crystal; case; method; mean Bader charge on 3 Al atoms at 4.9 Å from the defect centre [e]; mean Bader charge on 3 O atoms at 5.2 Å from the defect centre [e]
corundum (alumina); Hf(Al), q = -1; r2SCAN meta-GGA; 2.51; -1.65